First-principles data

1. amorphous SiO2 with 4.1 OH per nm², band of the Si-O stretch of OH bonded to Si (mixed with the bend of OH bonded to Si; motion of the slab's own bonds; the highest in wavenumber of 3 such; one mode per cell) at the reacting site after the step O-H* + SiMe3Cl → O-SiMe3* + HCl, 1.5 nm² cell: r2SCAN+rVV10 (remark: such values missed their lab check in r2SCAN+rVV10; one small patch, and a learned potential made the glass; the product may have lower forms) harmonic wavenumber 1062 cm-1